Computed values

Compound & Space group & Case & Functional & Remark & Result \\
\hline
aqueous cleavage of the Sn-O bond of Sn(OH)3-OGa(OH)2(H2O) (a cluster model of an oxide of In, Ga, Zn or Sn, such as IGZO or ITO) by HF with H3O⁺ & - & microsolvated by 3 additional H2O, c(preassociated etchant) = 1 mol/L, entering ligand first adds to the metal center & LC-ωPBE-D3(BJ)/SMD//B3LYP-D4 & this method missed its lab check; includes the metal's uptake of water; the metal may hold too few waters; forms with a further bridge, which can be much lower, were left out & free energy of the pre-reaction complex with respect to the isolated reactants at 25 °C -100.7 kJ/mol; Gibbs free energy of the first transition state (Sn-F bond formation) relative to the separated reactants at 25 °C -72.0 kJ/mol; relative free energy of the bond-intact second intermediate bearing a new non-aqua ligand on the metal (25 °C, sum of isolated reactants set to zero) -76.0 kJ/mol \\
β-gallia & C2/m & $\mathrm{Ca_{Ga}}$-$\mathrm{Mg_{Ga}}$, lowest-energy configuration for each charge state & DD-r²SCAN & the pair may not be bound; not checked against measurements & minimum principal component of the elastic dipole tensor, charge state -2, Fermi level at the valence band maximum (positive for expansion) 16.3 eV; intermediate principal component of the defect elastic dipole in charge state -2, Fermi energy at the valence-band maximum, positive for a defect that expands the host 19.4 eV; maximum principal elastic dipole, charge -2, E$_F$ − E$_{VBM}$ = 0 (positive for expansion) 24.6 eV \\
single Cl atom on CoSi(100) (Co/Si termination) with 3.4 preadsorbed CO per nm² & - & 1.17 nm² surface supercell & optB88-vdW//rev-vdW-DF2 & the same calculation in rev-vdW-DF2 missed its lab check on clean surfaces & E$_{ads}$ (negative if bound) -3.50 eV; adsorption energy difference from the bare surface (positive if weaker) -0.09 eV \\
α-quartz SiO2 & P3221 & Al on Si's site next to As on Si's site, net spin 1 μB at charge -1 and 0 μB at charge -2 & HISS & one charge is never the lowest (negative U); the pair isn't bound at some charges; this method missed its lab check & trap level E$_t$ − E$_v$ (-/2-) 6.17 eV; trap depth E$_c$ − E$_t$ (-/2-) 2.80 eV \\
tetragonal (P42/nmc) HfO2 with Sc on 3.12% of the cation sites and V on 3.12% of the cation sites & - & stress-free, one quasi-random Hf30ScVO64 cell & r²SCAN & the same calculation in r2SCAN+rVV10 missed its lab check; the tetragonal cell is distorted, and is tetragonal only on average; the cell is held, and may deform if free; linear only in small fields; functionals disagree widely & mean strain-clamped static permittivity, electronic plus ionic 30.4; lowest principal low-frequency permittivity at constant strain, electronic plus ionic 18.6; middle eigenvalue of the static dielectric tensor at fixed strain 34.1; largest principal low-frequency dielectric constant, clamped (fixed strain) 38.6 \\
hexagonal vanadium mononitride & P$\bar{6}$m2 & Fe diffusion by exchange with a vacancy, substituting for N, as a complex with a vacant N site & PBEsol on r²SCAN geometries & not checked against measurements & vacancy–solute binding energy, positive for attraction 1.53 eV \\
O-deficient orthorhombic Pca2_1 ZrO$_2$ with uncompensated vacancies on 3.12% of the O sites & - & biaxially strained (0%) (111) film, Zr$_{32}$O$_{62}$ cell, single-domain polarization reversal passing through the tetragonal phase & r²SCAN+rVV10 & - & saddle-point volume per cation site 33.84 Å³; theoretical energy band gap (at the transition state) 1.36 eV \\
wurtzite aluminium nitride & P6$_3$mc & $\mathrm{Be_{Al}}$-$\mathrm{Zn_{Al}}$, lowest-energy configuration for each charge state & HSE & the spin is unsure; not checked against measurements & algebraically smallest eigenvalue of P$_{ij}$, the elastic dipole tensor, in the 0 charge state (positive if the crystal expands) 1.8 eV; P$_2$ (q = 0), elastic dipole tensor eigenvalue with P$_1$ ≤ P$_2$ ≤ P$_3$ (positive for expansion) 3.3 eV; highest principal component of the elastic dipole tensor, P$_{max}$ (charge state 0, positive for expansion of the host) 3.6 eV \\
HCl/4H-SiC(11$\bar{2}$0) at 7.5 HCl nm⁻², from the clean surface & - & surface unit cell of 1.07 nm² & rev-vdW-DF2//r²SCAN+rVV10 & r2SCAN+rVV10 missed its lab check on level shifts & modification-induced vacuum level shift, measured against the potential deep inside the slab 0.36 eV \\
clean (001) surface of anatase TiO$_2$ & - & etch step COF2(g) → COF (on 1 O and 1 Ti) + F (on 1 Ti) (COF2 breaking its C-F bond), surface unit cell of 1.28 nm² & RPBE//r²SCAN+rVV10 & not checked against measurements; a barrierless path may exist; a higher saddle may lie on the way; the path starts from an adduct; the saddle covers only a later part of the step; the surface is metastable, as it has a lower form & E$_a$ from the adsorbed state 0.91 eV; apparent activation barrier relative to the separated reactants -0.63 eV \\
tetragonal intermetallic Ru$_2$Al$_3$ & I4/mmm & In diffusion by exchange with a vacancy, substituting for Ru, as a complex with a vacant Ru site & optB86b-vdW on r²SCAN geometries & the same calculation in r2SCAN missed its lab check; an upper bound & activation energy of diffusion at a fixed vacancy concentration 2.88 eV \\
H transfer from adsorbed CHCHCHC to the Mo/Si-terminated tetragonal MoSi$_2$(110) surface to give CCHCHC* and H* & - & - & rev-vdW-DF2 & not checked against measurements & reaction energy for separately adsorbed reactants and products 0.03 eV \\
antipolar orthorhombic (Pbca) ZrO2 with Se on 6.25% of the anion sites & - & Zr$_{32}$O$_{60}$Se$_4$ cell at its equilibrium lattice parameters & GGA-PBEsol & not checked against measurements & shortest cell edge in the pseudocubic setting 5.101 Å; intermediate pseudo-cubic cell parameter 5.142 Å; longest pseudocubic lattice parameter 5.343 Å \\
TiN(111) with a complete NH monolayer at the would-be N positions & - & O atom (bonded to H, and to Ti of the surface) of intact adsorbed OH, coverage 1.08 × 10¹⁴ cm⁻² & r²SCAN+rVV10 & an idealized termination; a bond of the surface opens & O–H bond length 0.96 Å; O–Ti bond length to the surface 1.82 Å; perpendicular height above the outermost heavy atom of the adsorbate-free substrate 2.5 Å \\
CH$_3$CH$_2$OH* → CH$_3$CH$_2$O* + H* on Ru(0001) with 1.9 chd per nm² & - & 1.59 nm² cell, chd: 1,3-cyclohexadiene & rev-vdW-DF2 & not checked against measurements & reaction energy for separately adsorbed reactants and products -0.69 eV \\
bare β-Si$_3$N$_4$ (0001) surface & - & C atom (bonded to 3 H and Si; one of 3 alike) of intact adsorbed SiMe3(NMe2), coverage 0.67 × 10¹⁴ cm⁻² & HSE06 ΔSCF on r²SCAN+rVV10 geometries & not checked against measurements; the surface is metastable, as it has a lower form; at best metastable, as a reacted form is lower & C 1s core-electron binding energy (CEBE) relative to that of C with 3 H and one Si as bonded neighbours in the free Me3SiNMe2 molecule 0.46 eV \\
uncovered monoclinic ZrO$_2$ ($\bar{1}$11) & - & ligand transfer O* + COF2 → O-COF* + F*, which hands F to a top Zr atom (originally bonded to 6 O), surface unit cell of 1.33 nm² & ωB97M-V//r²SCAN+rVV10 & not checked against measurements & E$_{ads}$ of the reactant prior to reaction (more negative = stronger binding) -1.85 eV; lowest reaction energy found among the sites, separated reactants to product -3.12 eV \\
SnS-type PbGeTe$_2$ monolayer with upper Ge–Te and lower Pb–Te sublayers, uncharged 180° domain wall & - & 10-cell periodic supercell containing two walls, started on an upper-metal row & DFT-LDA & not checked against measurements; the wall may be at a saddle, and functionals differ widely & domain wall energy (negative if stripe domains are favored) 26.35 meV/Å; domain-wall width from the steepest row-to-row gradient 8.3 Å; maximum polar displacement between domain walls normalized to the single-domain value 0.99 \\
hexagonal vanadium aluminium carbide & P6$_3$/mmc & MAX-phase structure under uniaxial tensile stress along [0001], lateral and shear stresses relaxed to zero & r²SCAN & - & shortest V–Al bond length at peak stress among bonds present in the unstrained crystal 3.18 Å; longest V-Al distance at maximum stress among pairs that are neighbours in the undeformed lattice 3.18 Å; shortest V–C bond length at peak stress among bonds present in the unstrained crystal 2.03 Å; longest V-C distance at maximum stress among pairs that are neighbours in the undeformed lattice 2.03 Å; d$_{min}$(Al–Al) at peak stress (neighbor pairs of the unstrained lattice) 2.82 Å; longest Al–Al bond length at peak stress (bonds as defined in the unstrained crystal) 2.82 Å \\
the gas-phase ligand exchange W((CH3)3CN)2(N(CH3)2)2 + SiH2Cl2 → W((CH3)3CN)2(N(CH3)2)Cl + SiH2ClN(CH3)2 & - & - & PBE0-D3(BJ)//ωB97X-D3(BJ) & not checked against measurements & singlet TS enthalpy relative to isolated reactants (T = 298 K) 3.1 kJ/mol \\
cubic Al$_8$SbAs$_7$ & F$\bar{4}$3m & $\mathrm{Zn_{i}}$ defect, atomically ordered alloy & DD-RSH-CAM & a further charge may be stable; a lower state may be missing; this method missed its lab check & most positive stable charge 2 e; lowest charge state that is stable 0.00 e \\
zinc-blende GaAs & F-43m & Se on As's site next to a vacancy of As, net spin 1 μB at charge -1 and 0 μB at charge -2, in a metastable form at charge -1 & DD-r²SCAN & one charge is never the lowest (negative U); the same atoms are lower as another defect; it has rearranged away from the named sites; such values missed their lab check & vertical photoluminescence energy for electron capture at charge -1 0.60 eV; vertical electron photoionization energy of the defect in charge state -2 0.84 eV; vertical PL energy, valence band hole captured by the defect at q = -2 0.51 eV; vertical photoionisation energy for hole release from charge state -1 0.75 eV \\
TaCl$_5$ on the bare palladium (111) surface & - & not dissociated, surface concentration 0.95E14 cm-2 & r²SCAN+rVV10 & - & shortest bond from adsorbate Ta to surface Pd 2.60 Å; shortest bond from adsorbate Cl to surface Pd 2.42 Å; largest Ta-Cl bond length change upon adsorption 0.199 Å \\
alpha-quartz GeO2 & P3121 & vacancy of O next to interstitial H, charge -1, atom: O with 2 Ge at 1.73 to 1.83 Å, 2.8 Å from the defect & HSE06 ΔSCF on r²SCAN geometries & such values missed their lab check & O 1s BE shift vs. pristine crystal -1.40 eV \\